First-principles data

crystal, space group, case, theory, remark, result
tetragonal Cu5Ni4, I4/mmm, -, PBEsol+DMFT, -, largest lasting magnetic moment of any d shell in the paramagnetic regime 0.241 Bohr magnetons; maximum equal-time d-shell moment 0.996 Bohr magnetons; effective mass enhancement 1.900
orthorhombic Co4FePt5, Pmmm, -, PBEsol+DMFT, -, largest lasting magnetic moment of any d shell in the paramagnetic regime 2.704 Bohr magnetons; maximum equal-time d-shell moment 2.904 Bohr magnetons
T′-lanthanum cuprate, I4/mmm, "Pd_Cu, substituted fraction x = 1/5", PBEsol+DMFT, -, largest lasting magnetic moment of any d shell in the paramagnetic regime 0.728 Bohr magnetons; maximum equal-time d-shell moment 0.911 Bohr magnetons
tetragonal Fe2NiW, I-4m2, "Re_W, substituted fraction x = 1/8", PBEsol+DMFT, -, largest lasting magnetic moment of any d shell in the paramagnetic regime 1.179 Bohr magnetons; maximum equal-time d-shell moment 2.054 Bohr magnetons
tetragonal CrNi6Sb, P4/mmm, -, PBEsol+DMFT, -, largest lasting magnetic moment of any d shell in the paramagnetic regime 2.821 Bohr magnetons; maximum equal-time d-shell moment 3.266 Bohr magnetons
cubic Mn2Ti, Fd-3m, -, PBEsol+DMFT, -, largest lasting magnetic moment of any d shell in the paramagnetic regime 0.751 Bohr magnetons; maximum equal-time d-shell moment 2.167 Bohr magnetons
rhombohedral barium bismuthate, -, "Cu_Bi (site 2 of 2), substituted fraction x = 1/6", PBEsol+DMFT, -, largest lasting magnetic moment of any d shell in the paramagnetic regime 0.662 Bohr magnetons; maximum equal-time d-shell moment 0.956 Bohr magnetons
rhombohedral NiSbSn, R-3m, "Pb_Sb, substituted fraction x = 1/8", PBEsol+DMFT, -, largest lasting magnetic moment of any d shell in the paramagnetic regime 0.064 Bohr magnetons; maximum equal-time d-shell moment 0.958 Bohr magnetons
tetragonal Br5Cs3Fe, I4/mcm, -, PBEsol+DMFT, -, largest lasting magnetic moment of any d shell in the paramagnetic regime 3.871 Bohr magnetons; maximum equal-time d-shell moment 3.889 Bohr magnetons
modified-fluorite ruthenium(IV) oxide, -, "Au_Ru, substituted fraction x = 1/16", PBEsol+DMFT, -, largest lasting magnetic moment of any d shell in the paramagnetic regime 0.958 Bohr magnetons; maximum equal-time d-shell moment 1.903 Bohr magnetons
tetragonal IrNbSr, P4/nmm, "(100) facet, thickness t = 4.5 Å", PBEsol+DMFT, -, largest lasting magnetic moment of any d shell in the paramagnetic regime 0.490 Bohr magnetons; maximum equal-time d-shell moment 1.818 Bohr magnetons; effective mass enhancement 1.253
MgMn2SnO6, R3, "S substituting for O (site 1 of 2), 1 in 24", PBEsol+DMFT, -, largest lasting magnetic moment of any d shell in the paramagnetic regime 4.818 Bohr magnetons; maximum equal-time d-shell moment 4.836 Bohr magnetons
hexagonal N4NbTaV2, P-6m2, -, PBEsol+DMFT, -, largest lasting magnetic moment of any d shell in the paramagnetic regime 0.127 Bohr magnetons; maximum equal-time d-shell moment 1.697 Bohr magnetons
Mn3N, -, "(11-20)-oriented slab, ~8 Å thick, outermost Mn replaced by Re", PBEsol+DMFT, -, largest lasting magnetic moment of any d shell in the paramagnetic regime 0.315 Bohr magnetons; maximum equal-time d-shell moment 2.074 Bohr magnetons; effective mass enhancement 1.273
monoclinic CrNa2ScSe4, P2/m, "S_Se (next to 1 Cr, 3 Na and 2 Sc), substituted fraction x = 1/16", PBEsol+DMFT, -, largest lasting magnetic moment of any d shell in the paramagnetic regime 3.296 Bohr magnetons; maximum equal-time d-shell moment 3.487 Bohr magnetons
BaFeO5Sr2, -, "(010)-oriented slab, film thickness ~12 Å, plane indexed on the ordered lattice", PBEsol+DMFT, -, largest lasting magnetic moment of any d shell in the paramagnetic regime 4.451 Bohr magnetons; maximum equal-time d-shell moment 4.510 Bohr magnetons
cubic Al2CoMn, Fm-3m, "V_Al^{0}, calculated in a cell of 32 atoms", PBEsol+DMFT, -, largest lasting magnetic moment of any d shell in the paramagnetic regime 3.228 Bohr magnetons; maximum equal-time d-shell moment 3.428 Bohr magnetons
trigonal Al5Co, P-3m1, "(10-10) facet, thickness t = 9.7 Å", PBEsol+DMFT, -, largest lasting magnetic moment of any d shell in the paramagnetic regime 0.530 Bohr magnetons; maximum equal-time d-shell moment 1.469 Bohr magnetons; effective mass enhancement 1.429
hexagonal Co4Cu9Ru, P-6m2, -, PBEsol+DMFT, "doubtful: differences from other cells or methods may come from unequal k-meshes, smearings or other settings", largest lasting magnetic moment of any d shell in the paramagnetic regime 0.961 Bohr magnetons; maximum equal-time d-shell moment 1.620 Bohr magnetons
orthorhombic Fe4GaIr2Ru2Ti4Zn3, Fmm2, -, PBEsol+DMFT, -, largest lasting magnetic moment of any d shell in the paramagnetic regime 1.098 Bohr magnetons; maximum equal-time d-shell moment 1.993 Bohr magnetons; effective mass enhancement 1.765
orthorhombic CuMnRhSe4, Imma, -, PBEsol+DMFT, not the ground state, largest lasting magnetic moment of any d shell in the paramagnetic regime 3.408 Bohr magnetons; maximum equal-time d-shell moment 3.614 Bohr magnetons
tetragonal CCo6Zn2, P4/mmm, -, PBEsol+DMFT, -, largest lasting magnetic moment of any d shell in the paramagnetic regime 0.897 Bohr magnetons; maximum equal-time d-shell moment 1.601 Bohr magnetons; effective mass enhancement 2.247
tetragonal FeRh3Sc4, I4/mmm, -, PBEsol+DMFT, -, largest lasting magnetic moment of any d shell in the paramagnetic regime 0.322 Bohr magnetons; maximum equal-time d-shell moment 1.693 Bohr magnetons; effective mass enhancement 1.213
trigonal Al6IrRuTa4, P-3m1, -, PBEsol+DMFT, -, largest lasting magnetic moment of any d shell in the paramagnetic regime 0.117 Bohr magnetons; maximum equal-time d-shell moment 1.447 Bohr magnetons; effective mass enhancement 1.031